DFT results

compound  method  hole barrier from BaMoO₄ into AlInP₂ [eV]  electron barrier from AlInP₂ into BaMoO₄ [eV]
BaMoO₄ (001) (I4₁/a) on AlInP₂ (112) (P4̄m2) [zincblende (110)], coincidence cell 3  r2SCAN+rVV10 with HSE06 band edges  -3.89  -0.553